DFT (r2SCAN) run on HfZrO4 (Pc), F on O's site next to Sr on Hf's site, polar orthorhombic phase, Hf and Zr in alternate (001) planes, charge -1, on the O site with 2 Hf at 2.04 to 2.13 Å and 1 Zr at 2.17 Å, atom: Sr with 1 F at 2.26 Å and 7 O at 2.31 to 3.08 Å, part of the defect finished: QTAIM atomic charge of Sr in the ground state = 1.60 e
DFT (r2SCAN) run on tetragonal strontium titanium oxide (I4/mcm), Sc_Ti center, charge -1, atom: Sr with 12 O at 2.59 to 2.95 Å, 3.4 Å from the defect finished: QTAIM atomic charge of Sr in the ground state = 1.62 e, Δq_Bader(Sr) relative to the pristine bulk = -0.01 e